Calculated properties

compound & system & functional & remark & ε(0/-1) − E$_{VBM}$, 4H-SiC [eV] & depth of the 0/-1 charge transition level below the conduction band edge of 4H-SiC [eV] & (0/-1) charge transition level above the a-SiO$_2$ VBM [eV] & E$_C$ − E$_t$ (0/-1, a-SiO$_2$) [eV] \\
\hline
Al-for-Si substitution in the near-interface region of SiO$_2$ on polar-oriented 4H-SiC & 0.6 Å into the 4H-SiC from interface 1, the Si face, (0001), of 4H-SiC against SiO2, at a site bonded to 3 C + 1 O & HSE & one site in one model; this method missed its lab check & 0.28 & 2.86 & 2.45 & 5.02 \\